Calculated properties

thermal ALD of Ru on Ru(10-11) from Ru(dmbd)(CO)3, then N2H4, doses: 10 Pa for 2 s then 100 Pa for 10 s, with 5 s purges, dmbd: 2,3-dimethylbutadiene
functional: a mean-field microkinetic model on r2SCAN+rVV10//rev-vdW-DF2 (worse than guessing on published processes)
remark: this model missed its lab check; the precursor already loosens a ligand as it lands; the model has no sink for the precursor's carbon, so any that stays limits growth; no sign that the precursor is stable
maximum ALD window temperature in a 50–400 °C scan: 400 °C

(MeCp)Ir(CHD)–purge–N₂H₄–purge sequence for thermal ALD of Ir on Ir(100), doses: 10 Pa for 2 s then 100 Pa for 10 s, with 5 s purges, chd: 1,3-cyclohexadiene
functional: a mean-field microkinetic model on optB88-vdW//rev-vdW-DF2 (worse than guessing on published processes)
remark: this model missed its lab check; the precursor already loosens a ligand as it lands; the model has no sink for the precursor's carbon, so any that stays limits growth; no sign that the precursor is stable
maximum ALD window temperature in a 50–400 °C scan: 400 °C

Pt deposition on the (111) face of Pt via thermal ALD half-cycles of Pt(acac)2 and NH₃, doses: 10 Pa for 2 s then 100 Pa for 10 s, with 5 s purges, acac: acetylacetonate
functional: a mean-field microkinetic model on optB88-vdW//rev-vdW-DF2 (worse than guessing on published processes)
remark: this model missed its lab check; the model has no sink for the precursor's carbon, so any that stays limits growth; no sign that the precursor is stable
maximum ALD window temperature in a 50–400 °C scan: 375 °C

thermal ALD of Rh on Rh(100) from Rh(hfac)(CO)2, then O3, then H2, doses: 10 Pa for 2 s then 100 Pa for 10 s then 100 Pa for 10 s, with 5 s purges, hfac: hexafluoroacetylacetonate
functional: a mean-field microkinetic model on RPBE//rev-vdW-DF2 (worse than guessing on published processes)
remark: this model missed its lab check; the model has no sink for the precursor's carbon, so any that stays limits growth; no sign that the precursor is stable; saturation is unsure, as dense layers rebuild the surface; near this end, the outcome rests on a by-product's vapour pressure, which is very unsure; near this end, etching may be this functional's error
maximum ALD window temperature in a 50–400 °C scan: 375 °C